Computed values

Task: estimate the TASK result for O vacancy with added S near the amorphous HfO2/amorphous In2O3 interface (6.5 Å into the amorphous In2O3 from interface 1) (remark: one site in one model; shallow levels aren't counted).
Answer: stable charge with the Fermi level at the VBM of amorphous In2O3 2 e and stable charge with the Fermi level at the CBM of amorphous In2O3 0.00 e